## C10H22MnN4O16P4 [P-1], at 2.5 GPa
hybrid DFT (HSE06) results
net magnetization: 0.09 μ_B/atom

## SrIn2As2 [R-3m]
DFT-PBEsol results
mean atomic volume: 28.0 A^3/atom

## NaAgBaFeV2O8 [P3m1]
hybrid DFT (HSE06) results
remark: doubtful: a missing or small moment may come from starting with too little spin, or none
smallest first-neighbour distance of iron: 1.987 Å
longest Fe–neighbour distance in the first coordination sphere: 1.992 Å

## ordered Cd0.75Hg0.25S [R3m]
hybrid DFT (HSE06) results
mean atomic volume: 25.7 A^3/atom

## ScBiRu2O6 [C2/m]
DFT (r2SCAN) results
mean atomic volume: 11.8 A^3/atom

## In4AlP3SbAs [Cm], ordered P1 structure with 67% unlike-atom pairs
DFT (r2SCAN) results
enthalpy of formation: -0.36 eV per atom

## MgVO3 [Cmcm], +2.4% isotropic strain within the (100) plane
hybrid DFT (HSE06) results
conduction-band effective mass: 2.03 m0

## NbWMo2 [Fm-3m]
DFT-PBEsol results
mean atomic volume: 15.8 A^3/atom

## Al3TeSe2 [C2/m]
r²SCAN+D3(BJ) results
enthalpy of formation: -0.65 eV per atom

## CoAgAl6 [P-6m2]
EAM (force field) results
mean atomic volume: 17.8 A^3/atom

## Pb2HgSSe2 [I4mm]
DFT (r2SCAN) results
enthalpy of formation: -0.45 eV per atom

## Fe3Ni [P4/mmm]
MS0 results
enthalpy of formation: -0.03 eV per atom

## Ti7AlN2 [Fm-3m]
BEEF-vdW results
DOS near EF (about ±0.2 eV): 1.049 states/eV per atom
arithmetic mean of the Voigt and Reuss shear moduli: 73.51 GPa
modulus of elasticity (Hill average): 191.3 GPa
elastic stiffness constant C11: 255.6 GPa
elastic stiffness constant C12: 113.2 GPa
elastic stiffness constant C44: 75.06 GPa

## AgBC4N4 [P-43m], at 3 GPa
WC results
conduction-band effective mass: 2.96 m0

## SrCuSe2 [Cmcm], +2.4% biaxial strain in (001), no Poisson relaxation
hybrid DFT (HSE06) results
DOS near EF (about ±0.2 eV): 0.089 states/eV per atom

## CaLaIn4 [F-43m]
PBEsol+D3(BJ) results
calculated band gap Eg: 0.00 eV